LaY3Ag4O4 (space group I4mm) by DFT (PBEsol) → N(E) within ~0.4 eV of EF 0.224 states/eV per atom
SnGe2SeTe2 (space group Cm), +1.5% uniaxial strain along [010], other dimensions held by DFT (PBEsol) → computed band gap Eg 0.20 eV
YPd5Se (space group P4/mmm) by HSE06 hybrid DFT (remark: doubtful: it includes the strain energy of another functional's geometry) → E_f -0.79 eV/atom
ordered Mg0.4Cd0.6S (space group I-4m2) by CHGNet 0.3.0 (machine-learned potential) → second-order elastic constant C44 21.17 GPa, ν (Hill average) 0.390, longitudinal sound speed in the polycrystalline material 4.248 km/s, aggregate shear-wave velocity VS 1.806 km/s, Debye temperature from elastic constants 208.0 K
Tl2MnSiS4 (space group I-42m), on the lattice of Tl2MnSiSe4 by HISS → effective mass of electrons 0.33 m_e
β1-Cu3Al (space group Fm-3m), +1.5% biaxial strain in the (110) plane by EAM (force field) → energy difference ΔE with respect to the unstrained lattice 4.615 meV/atom, average in-plane normal stress (+ tensile, − compressive) 3.797 GPa
Fe6Cu3PdRu2 (space group P4/mmm) by PET-OMat-S (machine-learned potential) → bulk modulus K 158 GPa
C22H12S2 (space group P1) by rVV10 → mh* (harmonic average over directions) 2.035 m_e
Pb5Ge3O8 (space group Cm) by DFT (PBEsol) → mh* (harmonic average over directions) 1.367 m_e
Ta2Zn2C (space group R-3m) by BEEF-vdW → computed band gap Eg 0.00 eV
RbTaP2O8 (space group C2/m) by HSE06 hybrid DFT → average volume per atom 16.4 Å³ per atom
Nb5Pd2 (space group I4/mmm) by r2SCAN meta-GGA → second-order elastic constant C33 263.1 GPa, second-order elastic constant C44 40.30 GPa, ν (Hill average) 0.386, longitudinal sound speed in the polycrystalline material 5.133 km/s, aggregate shear-wave velocity VS 2.209 km/s, Debye temperature from elastic constants 288.2 K
Y2Si2S7 (space group C2/m) by HSE06 hybrid DFT → computed min. direct gap 2.976 eV
ilmenite-type CuVO3 (space group R-3), +3% uniaxial strain along [0001] by BLYP → energy difference ΔE with respect to the unstrained lattice 2.558 meV/atom, uniaxial tensile stress (negative in compression) 3.704 GPa
ScCoNiGe2 (space group I-4m2) by DFT (PBEsol) → average volume per atom 14.5 Å³ per atom
TaSi3C2Ge2 (space group P-4m2) by WC → average volume per atom 14.5 Å³ per atom